| Formula | Symmetry | System | Method | Remark | Result |
|---|---|---|---|---|---|
| Y2Si2CN6 | Immm, #71 | - | r2SCAN | - | density 3.104 g/cm³; mean distance to the nearest neighbour 1.645 Å; lattice constant a 3.321 Å; lattice constant b 5.867 Å; lattice constant c 18.12 Å; mean distance from C to its 2 nearest neighbours 1.229 Å |
| Ga3BP4 | R3m, #160 | - | HSE06 | - | computed smallest direct gap 1.492 eV |
| Cd3HgZn2Te6 | Cm, #8 | +3% biaxial strain in the (100) plane | r2SCAN | without LO-TO splitting | highest zone-center phonon frequency 168 cm⁻¹ |
| K5AuBi2 | R-3m, #166 | - | r2SCAN | - | volume 38.6 Å³ per atom |
| TaAsSe | Pbcm | - | SevenNet-0 (machine-learned potential) | - | shear modulus (Hill average) 23.60 GPa; Young's modulus (Hill average) 65.88 GPa; Poisson's ratio (Hill average) 0.396; longitudinal speed of sound in a polycrystal 3.760 km/s; transverse speed of sound in a polycrystal 1.560 km/s; elastic Debye temperature 196.6 K |
| Sr2Ru2NiIrAs4 | C222 | -3.6% biaxial strain in the (010) plane | r2SCAN | - | lowest optical phonon at the zone centre (negative if imaginary) 16.62 cm⁻¹ |
| HfSeTe | P3m1, #156 | at 4.5 GPa | optB88-vdW | without LO-TO splitting | highest zone-center phonon frequency 206 cm⁻¹ |
| ScHfO | P4/nmm, #129 | - | SevenNet-0 (machine-learned potential) | - | lowest optical phonon at the zone centre (negative if imaginary) 85.60 cm⁻¹ |
| TaCoGe | P4/nmm | +0.75% uniaxial strain along [001] | HISS | - | density of states within about 0.2 eV of the Fermi level 0.254 states/eV per atom; energy relative to the unstrained cell 0.884 meV/atom; uniaxial stress, positive in tension 2.673 GPa |
| SrMgAl3 | I-4m2, #119 | - | AM05+SOC | - | density of states within about 0.2 eV of the Fermi level 0.275 states/eV per atom |
| Pb3SnSeTe3 | P4/mmm, #123 | +3% biaxial strain in the (001) plane, other dimensions held | PBEsol | - | energy relative to the unstrained cell 22.02 meV/atom; mean in-plane stress, positive in tension 3.403 GPa |
| BaSrCa2S4 | Cmmm | - | PET-OMAD-S+D3(BJ) (machine-learned potential) | - | volume 25.1 Å³ per atom |